Calculated properties

ordered TiSi0.75Ge0.25 [Cm, #8] was studied in AM05 (remark: doubtful: it includes the strain energy of another functional's geometry), where its formation energy referenced to the Cmcm phases of TiSi and TiGe equals 9.220 meV/atom.